Simulation summary

| Formula | Space group | Method | Mass per unit volume [g/cm^3] | Energy relative to competing phases [meV atom⁻¹] | Cohesive energy E_c [eV atom⁻¹] | DOS at E_F [per eV per atom] |
|---|---|---|---|---|---|---|
| Hf3S4 | P63/m | r2SCAN | 7.25 | 63 | 6.10 | 0.20 |